Calculated properties

Within r²SCAN, the 36 In atoms in non-crystalline In-Zn oxide of metal composition In:Zn = 1:1 (defect-free, melt-quenched sample 7) (remark: not checked against measurements; a learned potential made the glass) is found to have a mean In 1s core-level binding-energy shift in the initial-state approximation for the 21 sites bonded to 5 O, with respect to the mean of all In sites of 0.09 eV and a mean In 1s core-level binding-energy shift in the initial-state approximation for the 13 sites bonded to 6 O, with respect to the mean of all In sites of -0.15 eV. the reaction chd* → cyclo[CH2CHCHCHCHCH]* + H* on Ru(0001) precovered with 1.3 PhEt per nm² (1.59 nm² cell, PhEt: ethylbenzene, chd: 1,3-cyclohexadiene) was studied in optB88-vdW//rev-vdW-DF2 (remark: the same calculation in rev-vdW-DF2 missed its lab check on clean surfaces' barriers; the clean surface's cell may differ in width), where its difference in gas-referenced transition-state energy between the covered and clean surfaces (covered − clean) equals 0.37 eV.